DFT results

[r2SCAN] KCdBr3 in R3c: magnetic moment = 0.00 μB per atom
[r2SCAN] KSrTaO4 in No. 63: magnetic moment = 0.00 μB per atom
[r2SCAN+U+rVV10] RbVWBr6 in No. 187: magnetic moment = 0.00 μB per atom
[r2SCAN] Cd2CoVO5 in No. 9: magnetic moment = 0.00 μB per atom
[PBE] Ir2Sb in No. 225: magnetic moment = 0.00 μB per atom
[r2SCAN] PmAu4Zn2 in No. 139 (remark: 4f moments left out): magnetic moment = 0.00 μB per atom
[r2SCAN+rVV10] Sr2CuAlO4 in No. 11: magnetic moment = 0.00 μB per atom
[PBE] GdRuPO in No. 129: magnetic moment = 0.00 μB per atom